[DFT (PBEsol)] Hf2Ti2Cr3N7 [R3m]: density of states within about 0.4 eV of the Fermi level = 0.330 states/eV per atom, spin polarisation near the Fermi level = -21.40 %, largest spin moment on one atom = 2.171 μB
[r2SCAN meta-GGA] Mn2NiPd [No. 129] (remark: not the ground state; doubtful: it relaxed to a cell whose proportions differ from the given one's by over 8%): calculated band gap = 0.00 eV
[PET-OMat-S (machine-learned potential)] Au5NiSb [P4/mmm]: elastic constant C44 = 22.43 GPa, Poisson's ratio (Hill average) = 0.418, longitudinal speed of sound in a polycrystal = 3.000 km/s, transverse speed of sound in a polycrystal = 1.127 km/s, elastic Debye temperature = 142.3 K
[vdW-DF-cx] Pt3Ir2Co5 [No. 156] (remark: doubtful: it includes the strain energy of another functional's geometry): formation energy = 0.10 eV per atom
[MACE-MPA-0 (machine-learned potential)] Cd2Zn2Hg2S3Se3 [P1], P1 order with 75% unlike pairs: shear modulus (Hill average) = 17.27 GPa, Young's modulus (Hill average) = 46.27 GPa, highest zone-centre vibration of the computed cell = 271.7 cm⁻¹, energy relative to the Cm order = -9.639 meV/atom, Poisson's ratio (Hill average) = 0.339, longitudinal speed of sound in a polycrystal = 3.506 km/s
[CHGNet 0.3.0 (machine-learned potential)] BaSiO3 [No. 19], at a pressure of 3 GPa: volume = 16.0 Å³ per atom
[DFT (PBEsol)] BaTaNO2 [No. 123]: volume = 13.6 Å³ per atom
[r2SCAN meta-GGA] MgIr2CoC [No. 123]: calculated band gap = 0.00 eV
[SevenNet-l3i5+D3(BJ) (machine-learned potential)] K2Ge2Br4ICl [No. 6]: formation energy = -1.27 eV per atom
[HSE06 hybrid DFT] Fe2Si [P-3m1], +1.6% uniaxial strain along [0001]: net magnetic moment = 1.49 μB per atom
[TM] Pb2CdSnS4 [No. 166] (remark: doubtful: it includes the strain energy of another functional's geometry): formation energy = -0.56 eV per atom
[r2SCAN meta-GGA] Pd3Ga7 [No. 229] (remark: doubtful): density of states within about 0.4 eV of the Fermi level = 0.258 states/eV per atom
[r2SCAN+D3(BJ)] ZrSn2S6 [No. 162], P-31m site ordering, fraction of unlike pairs = 33%: formation energy = -0.98 eV per atom
[DFT (PBEsol)] CdPb4S5 [No. 139]: volume = 24.7 Å³ per atom
[HSE06 hybrid DFT] PdPtZnTe6 [No. 149], with the lattice vectors of PdPtNiTe6: density of states within about 0.2 eV of the Fermi level = 0.370 states/eV per atom
[r2SCAN meta-GGA] SrMn2N3 [No. 63]: density of states within about 0.4 eV of the Fermi level = 0.534 states/eV per atom
[PET-MAD-S 1.6 (machine-learned potential)] Ti5In [No. 65]: bulk modulus = 99 GPa
[DFT-LDA] WS2F2 [No. 63]: calculated band gap = 1.14 eV
[TASK] SbNO2F6 [Cmmm] (remark: doubtful): hole mass (harmonic mean over directions) = 4.766 m_e
[DFT (PBEsol)] hcp Co [No. 194] (remark: doubtful): mean Fermi velocity = 3.330 10⁵ m/s
[HSE06 hybrid DFT] chalcopyrite MgGeAs2: calculated band gap = 1.54 eV
[DFT (PBEsol)] Pd6AgAuZn4 [No. 139]: formation energy = -0.45 eV per atom
[HSE06 hybrid DFT] Co2LiSi [No. 225]: elastic constant C44 = 154.5 GPa, Poisson's ratio (Hill average) = 0.202, longitudinal speed of sound in a polycrystal = 7.784 km/s, transverse speed of sound in a polycrystal = 4.759 km/s, elastic Debye temperature = 732.6 K
[HSE06 hybrid DFT] MgCdZn4Se6 [No. 8], with the lattice vectors of MgCdZn4S6: calculated band gap = 3.01 eV